Simulation summary

[HSE06] Al3AgNi2 [P3m1], substitutional Cu impurity at the Ni site (6-fold site), on 1 of 8 sublattice sites: substitution energy = 0.8 eV
[AM05] SiN2 [Pa-3], substitutional B impurity at the N site, on 1 of 16 sublattice sites (remark: doubtful: it includes the strain energy of another functional's geometry): substitution energy = 4.1 eV
[r²SCAN-L] HgAg2GeS2Se2 [Fmm2], substitutional Bi impurity at the Se site, on 1 of 8 sublattice sites (remark: doubtful: it includes the strain energy of another functional's geometry): substitution energy = 1.2 eV
[r2SCAN] CaC6 [P63/mmc], substitutional La impurity at the Ca site, on 1 of 8 sublattice sites (remark: doubtful): substitution energy = -0.4 eV
[SevenNet-0 (machine-learned potential)] CoIrW2 [P4/mmm], substitutional Cu impurity at the Co site, on 1 of 8 sublattice sites: substitution energy = 0.3 eV
[r2SCAN] Ga7As2Sb5 [I-4m2], substitutional Ge impurity at the Sb site (site 3 of 3), on 1 of 10 sublattice sites: substitution energy = 0.7 eV
[PET-OMAD-S (machine-learned potential)] AgIn3Sn2S8 [R3m], Bi substituting for Sn (6-fold site), 1 in 4: substitution energy = 0.0 eV
[PBEsol] GaRhVTi [F-43m], substitutional Cu impurity at the Rh site, on 1 of 8 sublattice sites: substitution energy = 2.4 eV
[PBEsol] A15 Nb3Ge [Pm-3n], substitutional Ta impurity at the Nb site, on 1 of 24 sublattice sites: substitution energy = 0.2 eV
[MACE-MPA-0 (machine-learned potential)] cubic NiGdSb, substitutional Co impurity at the Ni site, on 1 of 8 sublattice sites: substitution energy = 0.8 eV
[PBEsol] SrCO3 [Imm2], substitutional B impurity at the C site, on 1 of 8 sublattice sites: substitution energy = -0.3 eV
[PBEsol] L12 Co3V, substitutional As impurity at the vanadium site, on 1 of 8 sublattice sites: substitution energy = 0.6 eV
[vdW-DF3-opt1] Cd4Hg3Te7 [C2], Zn substituting for Cd (site 3 of 4), 1 in 8 (remark: doubtful: it includes the strain energy of another functional's geometry): substitution energy = 0.0 eV
[r²SCAN+D3(BJ)] stannite ZnCu2GeSe4 [I-42m], substitutional Si impurity at the Se site, on 1 of 16 sublattice sites: substitution energy = 2.3 eV
[r2SCAN] Cu2Pd6Ge [C2/m], substitutional Bi impurity at the Ge site, on 1 of 4 sublattice sites: substitution energy = 1.0 eV
[PBEsol] InCd3ScO6 [R3m], substitutional Na impurity at the Cd site (site 2 of 3), on 1 of 12 sublattice sites: substitution energy = 0.7 eV
[vdW-DF2] Co2ZnO4 [I41/amd], substitutional Ir impurity at the Co site, on 1 of 8 sublattice sites (remark: doubtful: it includes the strain energy of another functional's geometry): substitution energy = 1.6 eV
[PET-OMat-S (machine-learned potential)] In2ZnCu2S5 [P1], substitutional Hg impurity at the In site (site 1 of 2), on 1 of 8 sublattice sites: substitution energy = 1.2 eV
[PBEsol] Fe13Ge3 [Pm-3m], Al substituting for Fe (site 2 of 4), 1 in 26: substitution energy = -1.1 eV
[LDA] Cd2Zn2STe3 [Pm], In substituting for Zn (next to 4 Te), 1 in 8 (remark: doubtful: it includes the strain energy of another functional's geometry): substitution energy = 0.9 eV
[r2SCAN] VTaHfSi6 [P2], substitutional Ga impurity at the Si site (next to 1 Hf, 5 Si, 1 Ta and 3 V), on 1 of 24 sublattice sites: substitution energy = 0.4 eV
[r2SCAN] AgCNS [Pnnm], Cu substituting for Ag, 1 in 8: substitution energy = -0.2 eV
[r²SCAN+SOC] Zn11Sr [I41/amd], substitutional Au impurity at the Zn site (site 1 of 3), on 1 of 22 sublattice sites (remark: doubtful: it includes the strain energy of another functional's geometry): substitution energy = -0.7 eV
[PBEsol] Al4Pt3Rh [R3], substitutional Ir impurity at the Pt site, on 1 of 12 sublattice sites: substitution energy = 0.6 eV